Calculated properties

We ran PBEsol on Cd2Zn4S2Te3Se (Cm) and found that its enthalpy of mixing ΔH_mix from the P3m1 end members CdZn2STe2 and CdZn2SSe2 is 4.829 meV per atom.